At the r2SCAN+SOC level, the Pd_Au defect (14-fold site) in intermetallic Mg4Au3Cu (R-3m) (substituted fraction x = 1/12) shows a density of states within about 0.4 eV of the Fermi level of 0.269 states/eV per atom.
At the BEEF-vdW level, the (110) intermetallic MgCoZn12 surface (C2/m) (slab thickness = 11.7 Å) (remark: doubtful: it includes the strain energy of another functional's geometry) shows a surface energy of 0.91 J/m².
At the HSE06 hybrid DFT level, the (010) facet of silver zinc fluoride Ag2ZnF5 (Cmcm) (slab thickness = 10.8 Å) shows a work function of 7.95 eV.
At the PET-OMat-S (machine-learned potential) level, SrZnIn2Sn (I4mm) shows a volume of 27.6 Å³ per atom.
At the DFT (PBEsol) level, the Sn_Ge defect in scandium monogermanide (C2/c) (substituted fraction x = 1/14) shows a substitution energy of 0.70 eV.
At the r2SCAN meta-GGA level, the C_S defect (3-fold site) in chalcostibite copper antimony disulfide (12.5% C-doped) shows a lattice constant a of 6.057 Å, a lattice constant b of 3.666 Å and a lattice constant c of 14.43 Å.
According to HSE06 hybrid DFT, Mo substituting for Te in alpha-TeO2 (P41212) (25% Mo) has a lattice constant a of 5.051 Å, a lattice constant c of 6.887 Å, a mean distance from the doped site to its 4 nearest neighbours of 1.960 Å and a change in volume per atom of -4.818 %.
At the DFT (PBEsol) level, the (010) surface of MnBiSe2Br (Pnma) (8.0 Å film) (remark: not the ground state) shows a net magnetic moment of 1.00 μB per atom.
At the HSE06 hybrid DFT level, the (10-10) facet of potassium rhodium selenide KRhSe2 (P-3m1) (slab thickness = 6.6 Å) shows an electron affinity of 3.88 eV.
According to DFT (PBEsol), Ca2 Co1 O6 Te1 (P2_1/c) has a volume of 11.6 Å³ per atom.
At the PBEsol+DMFT level, Mo3 S6 Se2 Ta1 (P-6m2) shows a largest lasting moment of a d shell in the paramagnet of 0.047 μB and a largest instantaneous moment of a d shell of 1.740 μB.
At the HSE12s level, the (100) C1 N2 Ti3 surface (P4/nmm) (slab thickness = 9.0 Å) shows a density of states within about 0.2 eV of the Fermi level of 0.322 states/eV per atom.
According to HSE06 hybrid DFT, Hf1 In2 Pd4 Sb2 Ti3 (C2) has a lattice constant a of 8.745 Å, a lattice constant b of 12.44 Å, a lattice constant c of 6.181 Å, a density of 8.517 g/cm³, a mean distance to the nearest neighbour of 2.663 Å and a mean distance from Hf to its 10 nearest neighbours of 2.947 Å.
According to MACE-MPA-0 (machine-learned potential), As2 Be2 P1 Sb1 Si2 (P1) has a formation energy of -0.14 eV per atom.
According to DFT-LDA, Po1 Ti1 (P6_3/mmc) has a formation energy of -0.25 eV per atom.
At the r2SCAN meta-GGA level, the (111) intermetallic Rh3Ga surface (Pm-3m) (slab thickness = 8.8 Å) shows a density of states within about 0.2 eV of the Fermi level of 1.137 states/eV per atom.
According to AM05+U, the Co_Cu defect in stannite CZTSe (substituted fraction x = 1/8) (remark: doubtful: the moment doesn't fit the electron count, so bands are partly filled on this k-mesh) has a net spin moment of the cell of 2.522 μB and a largest spin moment on one atom of 2.407 μB.
At the DFT (PBEsol) level, the (100) surface of La2RuZn4 (P4/nmm) (7.1 Å film) shows a surface energy of 1.10 J/m².
According to r2SCAN+D3(BJ), the (100) facet of potassium calcium tin sulfide K2CaSn2S4 (C2/m) (slab thickness = 13.0 Å) has an electron affinity of 2.84 eV.
At the r2SCAN meta-GGA level, the (110) facet of yttrium rhodium antimonide YRhSb (F-43m) (slab thickness = 11.4 Å) shows a surface energy of 1.10 J/m².
According to BEEF-vdW, TiAl3-type Pd3In (I4/mmm) has a density of states within about 0.4 eV of the Fermi level of 0.515 states/eV per atom.
At the HSE06 hybrid DFT level, GaAl3P2As2 (P3m1) shows a formation energy of -0.62 eV per atom.
According to DFT-LDA, the Nb_Ga defect in beta-gallium selenide (substituted fraction x = 1/16) (remark: doubtful: the moment doesn't fit the electron count, so bands are partly filled on this k-mesh) has a calculated gap between filled and empty levels of 0.000 eV.
At the PET-OMat-S (machine-learned potential) level, the lanthanum cobalt iridium germanide LaCoIrGe2 (I-4m2) shows a bulk modulus of 114 GPa.
At the DFT (PBEsol) level, intermetallic CoAu5Sn2 (Pm) shows a volume of 18.4 Å³ per atom.
According to DFT-LDA, the (110) intermetallic WIr surface (P4/mmm) (slab thickness = 7.8 Å) has a calculated band gap of 0.00 eV.
At the rev-vdW-DF2 level, rhombohedral barium bismuthate shows a density of states within about 0.4 eV of the Fermi level of 0.095 states/eV per atom.
At the optB88-vdW level, the Ta_Sc defect in intermetallic CaScSn6 (P4/mmm) (substituted fraction x = 1/4) shows a density of states within about 0.4 eV of the Fermi level of 0.501 states/eV per atom.
At the HSE06 hybrid DFT level, the (110) surface of Mg4Pd5Cu (P4/mmm) (8.9 Å film) shows a calculated band gap of 0.00 eV.
At the DFT-LDA level, Lu substituting for Ti in ramsdellite TiO2 (Pnma) (1 in 8) (remark: doubtful) shows a calculated widest gap near the Fermi level of 2.086 eV. Measurements on undoped TiO2 (phase not stated) find a band gap of 3.0 eV (bulk).
At the DFT (PBEsol) level, the (100) surface of BZrN2Cl (I-4m2) (5.9 Å film) shows an electron affinity of 4.20 eV.
According to DFT (PBEsol), a film, in (001) orientation, of intermetallic CoPt (ca. 7 Å thick, outermost platinum exchanged for nickel) has a work function of 4.87 eV.